Computed values

[PET-OMat-S (machine-learned potential)] Mn3Ge2 (#166): Hill-averaged shear modulus GH = 71.89 GPa, Hill-averaged Young's modulus = 174.5 GPa, second-order elastic constant C11 = 243.4 GPa, second-order elastic constant C12 = 89.33 GPa, second-order elastic constant C13 = 16.28 GPa, second-order elastic constant C33 = 202.3 GPa
[EAM (force field)] Ta8CoNi3Al12 (#166) (remark: doubtful: it relaxed to a cell whose proportions differ from the given one's by over 8%): Hill-averaged shear modulus GH = 36.25 GPa, Hill-averaged Young's modulus = 99.11 GPa, second-order elastic constant C11 = 168.1 GPa, second-order elastic constant C12 = 97.58 GPa, second-order elastic constant C13 = 98.18 GPa, second-order elastic constant C33 = 195.7 GPa